{"formula": "La2Ir2Zn", "sg": "Immm", "xc": "r²SCAN+rVV10", "atomic volume [Å^3/atom]": 21.7}
{"formula": "Rb2Au2SeS", "sg": "Amm2", "xc": "DFT (PBEsol)", "highest Γ-point phonon frequency of the simulation cell [cm-1]": 328.8}
{"formula": "Ag2CaBaAsP", "sg": "C2/m, #12", "xc": "GW (G₀W₀@r²SCAN)", "calculated lowest direct band-gap energy E_dir [eV]": 0.388}
{"formula": "BiLi6Sb", "sg": "P4/mmm, #123", "xc": "DFT-LDA", "atomic volume [Å^3/atom]": 17.0}